When MoRu7 (space group No. 187) is calculated with r²SCAN, the bulk modulus B is 329 GPa.